r2SCAN meta-GGA predicts that an As dangling bond (backed by two Ga and one Al) with added H near the interface of Al2O3 on As-terminated GaAs(001) (1.0 Å into the GaAs from interface 2, the lower As-terminated (001) face of GaAs against Al2O3) (remark: one site in one model; a lower structure may be missing; a nearby site is lower; a lower state of another sort isn't counted; not checked against measurements) has a binding energy (positive if bound) relative to a free H atom (charge +1 before and after) of 1.02 eV.
r2SCAN meta-GGA gives a V_O–H pair near the orthorhombic Hf0.5Zr0.5O2(100)/amorphous SiO2 heterointerface (located 0.3 Å inside the orthorhombic Hf0.5Zr0.5O2 layer from interface 2) (remark: one site in one model; the defect moves or rebonds away from this site; the passivant doesn't stay bonded at the defect; includes a wider rearrangement of the stack; its depth differs with its charge; not checked against measurements) a binding energy (positive if bound) relative to a free H atom (charge +1 before and after) of 3.70 eV and a binding energy (positive if bound) relative to a free H atom (Fermi level at mid-gap of orthorhombic Hf0.5Zr0.5O2) of 2.27 eV.
HSE06 hybrid DFT gives a Si vacancy with added H near the interface of HfO2/SiO2 on Si0.75Ge0.25(001) strained to Si (depth 3.1 Å in Si0.75Ge0.25 from interface 1, upper Si0.75Ge0.25(001)/SiO2 interface) (remark: one site in one model; a nearby site is lower; a lower state of another sort isn't counted; not checked against measurements) a binding energy (positive if bound) relative to a free H atom (charge -1 before and after) of 3.19 eV.
HSE06 hybrid DFT predicts that C on Si's site with added H near the interface of SiO2 on 4H-SiC(11-20) (2.3 Å into the 4H-SiC from interface 1) (remark: one site in one model; its depth differs with its charge; not checked against measurements) has a binding energy (positive if bound) relative to a free H atom (charge +1 before and after) of 3.62 eV and a binding energy (positive if bound) relative to a free H atom (Fermi level at the VBM of 4H-SiC) of 3.29 eV.
HSE06 hybrid DFT predicts that oxygen vacancy with incorporated hydrogen near the interface between amorphous HfO2 and the amorphous InGa3Zn2O8 beneath it (z = 2.0 Å into amorphous HfO2, with z = 0 at interface 1) (remark: one site in one model; includes a wider rearrangement of the stack; a lower structure may be missing; the passivant doesn't stay bonded at the defect; its depth differs with its charge; not checked against measurements) has a binding energy (positive if bound) relative to a free H atom (Fermi level at the VBM of amorphous InGa3Zn2O8) of 5.54 eV, a binding energy (positive if bound) relative to a free H atom (Fermi level at mid-gap of amorphous InGa3Zn2O8) of 4.11 eV and a binding energy (positive if bound) relative to a free H atom (Fermi level at the CBM of amorphous InGa3Zn2O8) of 2.68 eV.
HSE06 hybrid DFT predicts that P on Si's site with added H near the interface of HfO2/SiO2 on Si(001) (7.2 Å inside the Si from interface 1, where its top (001) surface meets SiO2) (remark: one site in one model; the passivant doesn't stay bonded at the defect; not checked against measurements) has a binding energy (positive if bound) relative to a free H atom (Fermi level at the VBM of Si) of 1.10 eV, a binding energy (positive if bound) relative to a free H atom (Fermi level at mid-gap of Si) of 1.07 eV and a binding energy (positive if bound) relative to a free H atom (Fermi level at the CBM of Si) of 1.63 eV.
HISS predicts that a Ge dangling bond (backed by three O) with added H near the interface of GeO2 on Ge(001) (3.6 Å into the amorphous GeO2 from interface 2) (remark: one site in one model; a lower structure may be missing; not checked against measurements) has a binding energy (positive if bound) relative to a free H atom (Fermi level at the VBM of Ge) of 3.56 eV and a binding energy (positive if bound) relative to a free H atom (Fermi level at the CBM of Ge) of 3.66 eV.
HSE06+D3(BJ) predicts that a near-interfacial O-DB (backed by 2 Hf, H added) in the amorphous HfO2/1L-MoS2 stack (z = 1.2 Å into amorphous HfO2, with z = 0 at interface 1) (remark: one site in one model; a lower structure may be missing; not checked against measurements) has a binding energy (positive if bound) relative to a free H atom (charge 0 before and after) of 5.27 eV, a binding energy (positive if bound) relative to a free H atom (Fermi level at the VBM of monolayer MoS2) of 4.76 eV, a binding energy (positive if bound) relative to a free H atom (Fermi level at mid-gap of monolayer MoS2) of 4.27 eV and a binding energy (positive if bound) relative to a free H atom (Fermi level at the CBM of monolayer MoS2) of 3.21 eV.